Formula	System	Functional	Remark	Bond distance R(Ti–H) [Å]	d_min(Ti–Si) [Å]	Longest Ti–Si bond length [Å]	Distance from surface Ti to the bonded C atom of the adsorbate [Å]	Distance from surface Ti to the bonded Al atom of the adsorbate [Å]
clean C54-TiSi2(001) slab	surface Ti atom (bonded to H and 7 Si, and to C and Al of the adsorbate; 0.1 Å above the adsorbate-free surface's top heavy atom) beside intact adsorbed AlMe2(OiPr), areal coverage of 0.64 per square nanometer	r²SCAN+rVV10	the thin slab distorts; the surface is metastable, as it has a lower form; a bond of the surface opens	2.09	2.58	2.77	2.40	2.92